Computed values

Calculations on monoclinic Cu3NiO(PO4)2 (P21/c, monoclinic) with r2SCAN+U yield an electron mass (at 17° from the normal to the ab plane) of 12 m_e and an electron mass (at 17° from a) of 27 m_e.